| Formula | Symmetry | Functional | Elastic Debye temperature [K] |
|---|---|---|---|
| AgAlSTe | Cc | r2SCAN meta-GGA | 227.1 |
| InGa2PSb2 | Cm | PET-OMAD-S (machine-learned potential) | 240.4 |
| CdHg5Se6 | P31m | Stillinger-Weber (force field) | 178.0 |
| LaZr2Sn | Cmcm | DFT (PBEsol) | 203.7 |